Computed values

Crystal  Space group  Case  Functional  Remark  Result
atomic N on mono-H-terminated Ge(111)  -  0.80/nm² coverage  r2SCAN+rVV10  not checked against measurements; at best metastable, as a reacted form is lower in r2SCAN+rVV10; a bond of the surface opens  adsorption energy (negative if bound) -2.56 eV; adsorption energy (against half a free N2 molecule) 2.24 eV
α-quartz SiO2  P3221  C on Si's site next to Ge on Si's site, net spin 0 μB at charge 0 and 1 μB at charge -1  HISS  one charge is never the lowest (negative U); from an extrapolated curve; such values missed their lab check  relaxation energy (charge -1, from the geometry of charge 0) 2.81 eV
tetragonal SrTiO3  I4/mcm  Re on Ti's site, net spin 1 μB at charge +2 and 2 μB at charge +1  r2SCAN + one-dimensional multiphonon theory with HSE06 coupling  the carrier changes its orbital on the way; depends on the cell's size; may include a distortion of the host itself; from an extrapolated curve; such values missed their lab check badly, and real capture can be far faster  direct multiphonon capture cross-section at 300 K (electron capture at charge +2) 8.3e-15 cm²; direct multiphonon capture cross-section at 300 K (hole capture at charge +1) 1.8e-19 cm²
gas-phase reaction SbCl3(C5H5N) → SbCl3 + C5H5N  -  py: pyridine  PBE0-D3(BJ)//ωB97X-D3(BJ)  not checked against measurements  bond dissociation energy at 0 K 0.54 eV
reaction CoCp(CO)2* → CoCp(CO)* + CO* on Si-terminated CoSi2(111) precovered with 8.1 Cl per nm²  -  slab area 1.49 × 10⁻¹⁴ cm² per cell  harmonic transition-state theory on RPBE//rev-vdW-DF2  the surface itself rearranges; may be too fast, as any rise to the separated fragments isn't counted; the reactant is unbound in this method, so this means little  log10 of the forward rate constant in s⁻¹ (200 °C) -5.3; log10 of the forward rate constant in s⁻¹ (300 °C) -2.0; log10 of the forward rate constant in s⁻¹ (400 °C) 0.2
polar orthorhombic hafnia  Pca21  magnesium-on-hafnium substitution paired with a tantalum-on-hafnium substitution, charge -2, spin 1/2, about C1 symmetry, nucleus: Ta with 7 O at 1.94 to 2.40 Å, part of the defect and with the most spin  HSE06  transition-metal guests' couplings missed their lab check; the electron may be partly the host's own; the orbital term is left out, and may be large; the isotropic part lacks core polarization; in a test radical the isotropic part was over 25% off the all-electron value  axial ¹⁸¹Ta hyperfine coupling b (A∥ = a + 2b) -72.0 MHz
monoclinic HfO2(001) on amorphous SiO2  -  Si atom (bonded to 4 O at 1.59 to 1.67 Å; 2.3 Å from the defect's centre; 0.9 Å into the amorphous SiO2 from the interface) at interstitial H (charge +1; 1.7 Å into the amorphous SiO2 from the interface) in a stack  r2SCAN ΔSCF on HSE06 geometries  atoms' shifts narrowly missed their lab check; one small model of the interface; the frozen core made Si's shifts 12% too large in test molecules  core-level Si 2p binding-energy shift (relative to the mean line inside the amorphous SiO2 without the defect) 0.31 eV
monoclinic zirconium dioxide  P21/c  chlorine-on-oxygen substitution paired with a magnesium-on-zirconium substitution, charge -2, spin 1/2, on the O site with 3 Zr at a mean 2.09 Å, about C1 symmetry, nucleus: Zr with 7 O at 2.04 to 2.30 Å, 5.63 Å from the atom with the most spin  r2SCAN on HSE06 geometries  hardly checked against measurements for such a metal; the orbital term is left out, and may be large; the isotropic part lacks core polarization; in a test radical the isotropic part was over 25% off the all-electron value  axial ⁹¹Zr hyperfine coupling b (A∥ = a + 2b) 0.43 MHz
4H-SiC(0001) with a full H monolayer on the surface Si atoms, after 6.1 nm⁻² of the H have been replaced by I  -  periodic surface cell, 0.98 nm² in area  RPBE//r2SCAN+rVV10  on the hexagonally stacked one of this polytype's two terraces; r2SCAN+rVV10 missed its lab check on level shifts  shift of the vacuum level from the unmodified surface (against the potential deep in the slab) 0.18 eV
amorphous phase of In-Ga-Zn-O with 2:1:3 cation stoichiometry  -  O atom (bonded to 1 In, 1 Ga and 1 Zn; 3.94 Å from the defect) at an O vacancy holding two H (charge 0; as two H on metals; the missing O was bonded to 2 In and 2 Zn; nearest metals In at 2.2 Å, In at 2.2 Å, Zn at 2.4 Å, Zn at 3.1 Å and Zn at 3.1 Å)  LAK on r2SCAN geometries  such values missed their lab check; a learned potential made the glass  quadrupole coupling C_Q of ¹⁷O 4.45 MHz
lanthanum on the silicon site near the Si4O5N2/silicon(001) interface  -  1.5 Å deep in the a-Si4O5N2 layer measured from interface 2, bonded to 1 N and 3 O  HSE06  one site in one model; this method missed its lab check  isotropic Si-29 hyperfine coupling of the atom with the most spin (charge state 0) -456.1 MHz
a single Pb adatom on Pd(111)  -  -  PBEsol  the same calculation in r2SCAN+rVV10 missed its lab check on barriers  hopping diffusion barrier in the easiest direction 0.111 eV